## amorphous In-Ga-Zn-O (In:Ga:Zn = 1:4:1), In atom (neighbours O at 2.09, 2.14, 2.15, 2.17, 2.21 and 2.27 Å; nearest metal Ga at 3.00 Å; 5.32 Å from the defect) at an O vacancy holding one H (charge 0; as H on metal; the missing O was bonded to 2 Ga and 1 Zn; nearest metals Ga at 1.8 Å, Ga at 2.0 Å, Zn at 2.1 Å, Ga at 2.9 Å and Ga at 3.6 Å)
LAK on r2SCAN geometries results
remark: not checked against measurements; a learned potential made the glass; it may ionize in a larger cell; the isotropic part lacks core polarization; this form is never the stable one in HSE06
isotropic part of the ¹¹⁵In hyperfine tensor: 116 MHz
¹¹⁵In A-tensor principal value (smallest by absolute value): 114 MHz
principal hyperfine parameter A<sub>ii</sub> of ¹¹⁵In (second largest in magnitude): 115 MHz
largest-magnitude principal value of the ¹¹⁵In hyperfine tensor: 120 MHz

## Br-covered Nb(110) (3.3 Br atoms per nm² on the terrace), etch step *NbBr4 + *Br → NbBr5(g) (the Nb is an adatom, and takes Br from the terrace), 1.23 nm² cell
rev-vdW-DF2//r2SCAN+rVV10 results
remark: not checked against measurements
reaction energy to the separated products: 6.95 eV

## gas-phase reaction Ta(allyl)Cl4 → TaCl4 + allyl
r2SCAN-D4//PBE0-D3(BJ) results
remark: not checked against measurements
bond strength as the dissociation enthalpy at T = 298 K: 162.6 kJ/mol

## the aqueous cleavage of the Si-Ge bond of SiH(OH)2-GeH3 (a cluster model of SiGe) by F⁻, 3 further explicit waters, etchant at 1 mol/L, associative path
DLPNO-CCSD(T)/CBS//B3LYP-D4 plus ωB97M-V/SMD solvation results
remark: this method missed its lab check
ΔG of the reactant complex vs. separated reactants (25 °C): 16.1 kJ/mol
G(TS1) − G(separated reactants) for Si–F formation at 25 °C: 47.4 kJ/mol
ΔG(INT1, adduct) at 25 °C relative to separated reactants: 33.6 kJ/mol
Gibbs energy of the 2nd intermediate with respect to the infinitely separated reactants at 25 °C (bond ruptured, new group attached to the centre): 0.9 kJ/mol
ΔG‡ for H transfer via TS3 measured from the separated reactants at 25 °C: 15.4 kJ/mol
relative free energy of the product complex (PC) at 25 °C, with the sum of the isolated reactants set to zero: -69.4 kJ/mol

## Zr<sub>2</sub>Si [I4/mcm], Zr<sub>Si</sub>
RPBE + defect scattering theory results
remark: not checked against measurements
orientationally averaged specific residual resistivity (dilute limit): 70.3 μΩ cm per at.%

## one S atom on unsupported pristine monolayer WS<sub>2</sub> in the 1H phase
RPBE-D3(0) on r2SCAN+rVV10 geometries results
remark: r2SCAN+rVV10 missed the one such barrier measured; bonds of the sheet break open; the guest pulls one of the sheet's atoms from its place; the atom probably desorbs more easily than it passes; changing places with one of the sheet's atoms may be far easier; changing places with one of the sheet's atoms is probably far easier; partly strain, at r2SCAN+rVV10's lattice constant
penetration barrier through the sheet from the landing site: 5.82 eV

## gas-phase reaction Mn(SiH3)(CO)5 → Mn(CO)5 + SiH3
a collision-limit estimate on r2SCAN-D4//PBE0-D3(BJ) results
remark: not checked against measurements
log10(k∞,max/s⁻¹) at 200 °C: -8.7
log10(k∞,max/s⁻¹) at 300 °C: -4.0
log10(k∞,max/s⁻¹) at 400 °C: -0.8

## sodium–argon neutral-atom pair in isolation, lowest electronic state found, head-on collision, by centre-of-mass energy
scalar-relativistic LDA results
remark: not checked against measurements
r<sub>min</sub>(E = 1 eV): 2.061 Å
r<sub>min</sub>(E = 3 eV): 1.790 Å
r<sub>min</sub>(E = 10 eV): 1.489 Å
r<sub>min</sub>(E = 30 eV): 1.190 Å
r<sub>min</sub>(E = 100 eV): 0.835 Å
r<sub>min</sub>(E = 300 eV): 0.602 Å

## NiAl [Pm-3m], step along [1-10] on the (110) surface, unreconstructed, one layer high, from the vicinal (5 5 -1) surface with terraces 14.3 Å wide, lowest-energy edge termination in PBEsol at midway chemical potentials, whose least coordinated atom is Al with 7 neighbours, with 0.5 more Al atoms per period than the crystal and its terraces would have
PBEsol results
remark: the same calculation in r2SCAN+rVV10 missed its lab check
E<sub>step</sub> per period (μ halfway between the pure-element limits): 464 meV
step line energy at the midpoint of the chemical potential range bounded by the pure elements: 114.6 meV/Å
nickel-rich step-edge formation energy per repeat (μ_Ni at its pure-element value): 804 meV
aluminum-rich step-edge formation energy per repeat (μ_Al at its pure-element value): 124 meV

## bare amorphous InGaZnO4, surface Ga atom (bonded to H and 3 O; 1.9 Å below the adsorbate-free surface's top heavy atom) beside reacted SiH3(NMe2) (split into C2H8NSi (on O and Zn) and H (on Ga)), coverage 0.86 per nm²
PBEsol ΔSCF on r2SCAN+rVV10 geometries results
remark: its lab check passed, but had no case like this; one small patch, and a learned potential made the glass; other products may be lower
XPS chemical shift of Ga 2p3/2 from the substrate component: -0.02 eV

## HfO<sub>2</sub> in the tetragonal P42/nmc structure with Sc replacing 18.8% of the cations, charge-balanced by vacancies on 4.69% of the O sites, stress-free, one quasi-random Hf26Sc6O61 cell
r2SCAN+rVV10 results
remark: the tetragonal cell is distorted, and is tetragonal only on average; nearer to cubic than to tetragonal
effective coordination number of scandium: 6.4
mean bond length around Sc: 2.156 Å
effective coordination number of hafnium: 6.8
mean bond length around Hf: 2.133 Å
effective coordination number of oxygen: 3.6
mean bond length around O: 2.140 Å

## aqueous deprotonation step [Zn(OH)<sub>3</sub>(H<sub>2</sub>O)]⁻ → [Zn(OH)<sub>4</sub>]²⁻ + H⁺
DLPNO-CCSD(T)/CBS//B3LYP-D4 plus ωB97M-V/SMD solvation with no outer waters and a literature proton hydration energy results
remark: the same calculation in ωB97M-V/SMD missed its lab check; the method's mean absolute error on like measurements is 4.4 log units
acid dissociation constant (pKa) at 25 °C: 17.9

## gas-phase dissociation WOCl4(NHMe2) → WOCl4 + HNMe2
ωB97M-V//ωB97X-D3(BJ) results
remark: not checked against measurements
energy required to break the bond at T = 0 K: 1.09 eV

## rutile (TiO<sub>2</sub>), Cu<sub>Ti</sub>, charge +2, spin 5/2, about C1 symmetry, nucleus: O with 2 Ti at 1.90 Å and 1 Cu at 1.95 Å, 1.95 Å from the atom with the most spin
HSE06 results
remark: a lower, rearranged state exists
atomic p spin population ρ<sub>p</sub> (PAW sphere): 0.126 electrons

## (0001) LaF<sub>3</sub> surface, reaction La(py)* + 3 F* → La vacancy + LaF3(py)(g) (py = pyridine) at a top La atom (originally bonded to 9 F), 1.33 nm² cell
rev-vdW-DF2//r2SCAN+rVV10 results
remark: not checked against measurements
etch product desorption energy: 5.13 eV

## polar orthorhombic (Pca21) Hf0.75Zr0.25O2, stress-free, one quasi-random Hf24Zr8O64 cell, single domain, axis 1 the long one and 3 along the polarization as counted from fluorite
PBEsol results
remark: not checked against measurements
elastic stiffness constant C<sub>44</sub>: 89 GPa
elastic stiffness constant C<sub>55</sub>: 91 GPa
elastic stiffness constant C<sub>66</sub>: 131 GPa

## orthorhombic Ta<sub>3</sub>N<sub>5</sub>, Ar<sub>i</sub>
HSE06 results
remark: a lower state may be missing; this method missed its lab check
only stable charge state: 0.00 e

## ZrN [Fm-3m], Zn<sub>i</sub> diffusion
RPBE on r2SCAN geometries results
remark: not checked against measurements
3D migration barrier: 1.95 eV
formation energy of the highest transition state for Zn migration, referenced to bulk Zn: 9.72 eV
relative energy of the true interstitial configuration, referenced to the most stable configuration with the atom on a host site: 0.89 eV
direct interstitial hopping barrier (no intermediate substitutional configuration): 1.06 eV

## amorphous Ga-Zn mixed oxide with a molar Ga-to-Zn ratio of 2:1, O atom (bonded to 2 Ga and 1 Zn; 2.67 Å from the defect) at interstitial H (charge -1; as a hydroxyl; nearest metals Ga at 2.5 Å, Ga at 2.5 Å, Zn at 2.6 Å, Zn at 2.7 Å and Ga at 3.1 Å)
HSE06 on r2SCAN geometries results
remark: such values missed their lab check; a learned potential made the glass; metals trap two of the electrons, and in HSE06 such forms are almost never as stable as charge +1; includes a lasting rearrangement of the glass
¹⁷O quadrupole coupling constant (C_Q): 5.48 MHz

## gas-phase dissociation Ga(OAc)3⁺ (rearranged) → Ga(OAc)2⁺ + OAc
ωB97M-V//ωB97X-D3(BJ) results
remark: not checked against measurements
dissociation energy D_0: 1.54 eV

## atomic O adsorbed on α-cristobalite SiO2(101) with 4.9 Si-H per nm², coverage 0.61 per nm²
rev-vdW-DF2//r2SCAN+rVV10 results
remark: not checked against measurements; at best metastable, as a reacted form is lower in r2SCAN+rVV10; a bond of the surface opens
adsorbate binding energy E<sub>b</sub> (more negative = stronger binding): -1.66 eV
adsorption energy using one-half the total energy of free O<sub>2</sub> as the zero: 1.42 eV

## gas-phase reaction SiCl3(CH2CH2CH3) + Si(NH2)(OSiH3)3 → SiCl2(NH2)(CH2CH2CH3) + SiCl(OSiH3)3, second reactant: a molecular model of an amino group on oxide; surface modeled: silicon oxynitride
ωB97M-V//ωB97X-D3(BJ) results
Eckart tunnelling factor κ at 100 °C for the highest TS: 1
Eckart tunnelling factor κ at 200 °C for the highest TS: 1
Eckart tunnelling factor κ at 300 °C for the highest TS: 1
Eckart tunnelling factor κ at 400 °C for the highest TS: 1

## clean TiN(100) slab, O atom (in ClMoO2; bonded to Mo, and to Ti of the surface; one of 2 alike) of the adsorbed product of the step MoO2Cl2 → MoO2Cl* + Cl*, coverage 0.86 per nm²
RPBE ΔSCF on r2SCAN+rVV10 geometries results
remark: its lab check passed, but had no case like this; the product may have lower forms
O 1s XPS peak position on a Fermi-referenced binding-energy scale calibrated with one measured line: 530.03 eV

## [Ga(C<sub>5</sub>HF<sub>6</sub>O<sub>2</sub>)(H<sub>2</sub>O)<sub>4</sub>]²⁺ complex in water, octahedral, singlet, ligand bound by 2 carbonyl O; ligand, in any protonation state: hexafluoroacetylacetonate
ωB97M-V/SMD//B3LYP-D4 with no outer waters results
partial charge on Ga from IAO population analysis: 1.40 e
intrinsic atomic orbital charge on the hexafluoroacetylacetonate ligand: -0.40 e
IAO charge per coordinated H2O (avg.): 0.25 e
IAO charge on the most positive H: 0.460 e

## elementary step AlH(CH<sub>3</sub>)<sub>2</sub>Cl* + Rh(PF<sub>3</sub>)<sub>2</sub>* → Al(CH<sub>3</sub>)<sub>2</sub>Cl* + RhH(PF<sub>3</sub>)<sub>2</sub>* on Al/Rh-terminated RhAl(110)
harmonic transition-state theory on optB88-vdW//rev-vdW-DF2 results
remark: the same calculation in rev-vdW-DF2 missed its lab check on barriers; the barrier may be far too high, as the path may not begin at the reactant's lowest pose; only an estimate, as no saddle converged
log10 k<sub>b</sub> (s⁻¹ per site, unit coverages) at 300 °C: 1.4

## amorphous In-Zn oxide (In:Zn = 1:1), Zn atom (bonded to 4 O; 3.44 Å from the defect) at interstitial H (charge -1; as a hydroxyl; nearest metals Zn at 2.2 Å, Zn at 2.4 Å, In at 2.6 Å, In at 2.6 Å and In at 2.7 Å)
r²SCAN results
remark: not checked against measurements; a learned potential made the glass; metals trap two of the electrons, and in HSE06 such forms are almost never as stable as charge +1; includes a lasting rearrangement of the glass; without the cell's charged background, about 0.2 eV higher per unit of positive charge; with the core hole its sign may differ
Zn 1s BE shift (initial state only) vs. mean Zn BE of the defect-free film: -0.21 eV
defect-induced initial-state shift in the Zn 1s binding energy of the same atom: 0.00 eV

## CF<sub>2</sub> on fluorinated cubic bixbyite Y<sub>2</sub>O<sub>3</sub>(111) with F_br at 3.1 nm⁻², coverage 0.52 per nm², reacted: split into CF (on O and Y) and F (on Y), 1 C-F bond opened
ωB97M-V//r2SCAN+rVV10 results
remark: not checked against measurements; other products may be lower
adsorption energy with surface reaction, referenced to the gas-phase molecule (exothermic negative): -3.22 eV

## reaction Mo((CH3)3CN)2(CH3NCH2)(N(CH3)2)* → Mo((CH3)3CN)2(N(CH3)2)* + CH3NCH2* on Si-terminated tetragonal MoSi2(112)
harmonic transition-state theory on rev-vdW-DF2 results
remark: this method missed its lab check on barriers
log10 k<sub>fwd</sub> (s⁻¹) at 200 °C: 9.5
log10 k<sub>fwd</sub> (s⁻¹) at 300 °C: 10.1
log10 k<sub>fwd</sub> (s⁻¹) at 400 °C: 10.6
log10 k<sub>b</sub> (s⁻¹ per site, unit coverages) at 300 °C: -0.6

## O at a subsurface interstitial site of Ir(111), the most weakly bound atom of an adsorbed layer of 10.3 O atoms/nm² (6 per cell), with the others left on the surface, most stable site up to 2.15 Å deep
rev-vdW-DF2 results
maximum host-atom displacement induced by all O atoms in the cell: 1.06 Å
substrate deformation energy per supercell caused by all its O atoms: 3.91 eV

## second transition state in the aqueous cleavage of the Si-N bond of SiF3-NHSiH3 (a cluster model of silicon nitride) by HF with HCl, 3 further explicit waters, etchant at 1 mol/L, its parts already together, associative path; at this point: H transfer
B3LYP-D4/C-PCM results
Si-N bond distance (bond to the leaving group): 1.781 Å
magnitude of the imaginary wavenumber: 904 1/cm

## IrAl [Pm-3m], free-standing 1.47 nm diameter [100] nanowire, 38 atoms per repeat, as Al19Ir19
r²SCAN results
average change in bond distances from the unrelaxed bulk cut to the optimized geometry: -0.4 %
maximum wire width measured from nucleus to nucleus: 13.9 Å

## aqueous conversion of [Ni(C2H6NO)(H2O)4]⁺ (octahedral, triplet, ligand bound by 1 alcohol O and 1 amine N) to [Ni(C2H7NO)(OH)(H2O)3]⁺ (octahedral, triplet, ligand bound by 1 alcohol OH and 1 amine N, protonated at coordinated alcohol O), balanced by liquid water; ligand, in any protonation state: ethanolamine
ωB97M-V/SMD//B3LYP-D4 with no outer waters results
remark: not checked against measurements
standard Gibbs free energy change at 25 °C: 5.9 kJ/mol